AgCRuSc2 in P4/mmm, tetragonal by PBEsol (remark: without LO-TO splitting) -> maximum zone-center phonon frequency (no LO-TO splitting) 772 1/cm
Sr2CoZnO2Se2 in P3m1 by PBEsol (remark: not the ground state) -> largest local magnetic moment (spin contribution) 2.115 μB
Pd3TaTi4 in P4/mmm, tetragonal by PET-MAD-S 1.6 (machine-learned potential) -> lowest zone-center optical phonon frequency (negative if imaginary) 55.81 1/cm
LuO4Sb in Cmmm, orthorhombic by PBEsol -> Debye temperature Θ_D from the average sound velocity 467.6 K